First-principles data

According to HSE06 hybrid DFT, NaCl-type SrTe (wavelength: 589) has a refractive index at 589 nm on HSE06's bands of 2.46 and a birefringence at 589 nm on HSE06's bands of 0.000.
At the HSE06 hybrid DFT level, Li2BaW2O8 (C2/c) (wavelength: 589) shows a refractive index at 589 nm on HSE06's bands of 1.76 and a birefringence at 589 nm on HSE06's bands of 0.047.